Sc₂Ni₂Sn [P4/mbm] | DFT-r2SCAN | ρ 6.44 g/cm^3 | formation energy with respect to competing phases 12 meV/atom | cohesion energy 4.72 eV atom⁻¹ | density of states at the Fermi energy 0.70 per eV per atom
indium titanate (In₂TiO₅) [Pnma] | DFT-r2SCAN | ρ 6.23 g/cm^3 | formation energy with respect to competing phases 0 meV/atom | cohesion energy 5.36 eV atom⁻¹ [expt.: density = 6280 kg/m³]
Ti₂Pd₂Au [Cmcm] | DFT-r2SCAN | ρ 10.56 g/cm^3 | formation energy with respect to competing phases 24 meV/atom | cohesion energy 4.78 eV atom⁻¹ | density of states at the Fermi energy 0.70 per eV per atom
Bi4O7 [P-1] | r2SCAN+rVV10 | ρ 9.32 g/cm^3 | formation energy with respect to competing phases -9 meV/atom | cohesion energy 4.00 eV atom⁻¹
Cs₃NbCl₈ [P6₃mc] | r2SCAN+rVV10 | ρ 3.32 g/cm^3 | formation energy with respect to competing phases 46 meV/atom | cohesion energy 3.61 eV atom⁻¹
Cu₂BeSiTe₄ [I-42m] | DFT-r2SCAN | ρ 5.58 g/cm^3 | formation energy with respect to competing phases 34 meV/atom | cohesion energy 3.35 eV atom⁻¹
Tl₂BiSbTe₄ [R-3m] | r2SCAN+rVV10 | ρ 7.63 g/cm^3 | formation energy with respect to competing phases 1 meV/atom | cohesion energy 2.80 eV atom⁻¹
yttrium vanadate (YVO₄) [I4₁/amd] | DFT-r2SCAN | ρ 4.24 g/cm^3 | formation energy with respect to competing phases -200 meV/atom | cohesion energy 6.65 eV atom⁻¹ [expt.: density = 4.22 g/cm³ (298 K)]
Pt₃In₂ [P6₃/mmc] | DFT-r2SCAN | ρ 14.35 g/cm^3 | formation energy with respect to competing phases -34 meV/atom | cohesion energy 4.95 eV atom⁻¹ | density of states at the Fermi energy 0.14 per eV per atom
ordered GaSb₀.₅P₀.₅ [I-42d] | DFT-r2SCAN | ρ 5.03 g/cm^3 | formation energy with respect to competing phases 37 meV/atom | cohesion energy 3.25 eV atom⁻¹
Sr₃Zr₂O₇ [Cmcm] | DFT-r2SCAN | ρ 5.21 g/cm^3 | formation energy with respect to competing phases 12 meV/atom | cohesion energy 6.53 eV atom⁻¹
ScI3 [R-3] | r2SCAN+rVV10 | ρ 4.66 g/cm^3 | formation energy with respect to competing phases -250 meV/atom | cohesion energy 3.58 eV atom⁻¹ [expt.: density = 4.65 g/cm³, cohesive energy = 3.23 eV per atom (heats of formation)]
Co₃Si [P6₃/mmc], NM calculation | DFT-r2SCAN | ρ 8.40 g/cm^3 | cohesion energy 4.79 eV atom⁻¹ | density of states at the Fermi energy 0.964 per eV per atom
Zr2Co5AlB2 [P4/mbm] | DFT-r2SCAN | ρ 7.60 g/cm^3 | formation energy with respect to competing phases 22 meV/atom | cohesion energy 5.60 eV atom⁻¹ | density of states at the Fermi energy 0.33 per eV per atom
LaAu₃In₄ [P4/mmm] | DFT-r2SCAN | ρ 10.35 g/cm^3 | formation energy with respect to competing phases 2 meV/atom | cohesion energy 3.53 eV atom⁻¹ | density of states at the Fermi energy 0.42 per eV per atom
Ba2CuF6 [Cmce] | r2SCAN+U | ρ 5.51 g/cm^3 | formation energy with respect to competing phases -12 meV/atom
TaFeSi2 [Immm] | DFT-r2SCAN | ρ 9.41 g/cm^3 | formation energy with respect to competing phases 25 meV/atom | cohesion energy 5.92 eV atom⁻¹ | density of states at the Fermi energy 0.36 per eV per atom
HfCoAs [Pnma] | r2SCAN+rVV10 | ρ 11.95 g/cm^3 | formation energy with respect to competing phases 29 meV/atom | cohesion energy 5.74 eV atom⁻¹ | density of states at the Fermi energy 0.10 per eV per atom
ordered YTe₀.₅S₀.₅ [R3m] | DFT-r2SCAN | ρ 5.60 g/cm^3 | formation energy with respect to competing phases 15 meV/atom | cohesion energy 5.30 eV atom⁻¹ | density of states at the Fermi energy 0.09 per eV per atom
Ti₄SiC₂ [P6₃/mmc] | DFT-r2SCAN | ρ 4.43 g/cm^3 | density of states at the Fermi energy 0.488 per eV per atom
α-CoV2O6 [C2/m] | r2SCAN+U | ρ 4.24 g/cm^3 | formation energy with respect to competing phases -4 meV/atom
MgSnO3 [R3c] | DFT-r2SCAN | ρ 5.70 g/cm^3 | formation energy with respect to competing phases 6 meV/atom | cohesion energy 5.01 eV atom⁻¹
NiMn2S4 [Imma] | DFT-r2SCAN | ρ 4.01 g/cm^3 | formation energy with respect to competing phases 38 meV/atom | cohesion energy 4.06 eV atom⁻¹ | density of states at the Fermi energy 0.28 per eV per atom
GdZnSn [P6₃/mmc] | DFT-r2SCAN | ρ 8.00 g/cm^3 | formation energy with respect to competing phases -68 meV/atom | cohesion energy 3.58 eV atom⁻¹ | density of states at the Fermi energy 0.15 per eV per atom
In₂₄Sn₅ [I-43m] | DFT-r2SCAN | ρ 7.11 g/cm^3 | cohesion energy 2.49 eV atom⁻¹ | density of states at the Fermi energy 0.47 per eV per atom
η-Mo₃Co₃C | DFT-r2SCAN | ρ 9.38 g/cm^3 | formation energy with respect to competing phases 60 meV/atom | cohesion energy 5.52 eV atom⁻¹ | density of states at the Fermi energy 0.91 per eV per atom
Chevrel phase LiMo₆Se₈ [R-3] | DFT-r2SCAN | ρ 6.43 g/cm^3 | formation energy with respect to competing phases 25 meV/atom | cohesion energy 4.40 eV atom⁻¹ | density of states at the Fermi energy 0.59 per eV per atom
Nb2MoO6 [P2/c] | r2SCAN+U | ρ 5.84 g/cm^3 | formation energy with respect to competing phases 72 meV/atom
WMo [Fd-3m] | DFT-r2SCAN | ρ 14.72 g/cm^3 | formation energy with respect to competing phases 7 meV/atom | cohesion energy 6.80 eV atom⁻¹ | density of states at the Fermi energy 0.51 per eV per atom
Ba₃Sc₂F₁₂ [P4/mbm] | DFT-r2SCAN | ρ 4.83 g/cm^3 | formation energy with respect to competing phases -47 meV/atom | cohesion energy 5.73 eV atom⁻¹
Sm3Au3Bi4 [I-43d] | DFT-r2SCAN | ρ 11.76 g/cm^3 | formation energy with respect to competing phases -41 meV/atom
CuRu₃O₁₂ [R3c] | r2SCAN+U | ρ 3.12 g/cm^3 | formation energy with respect to competing phases 63 meV/atom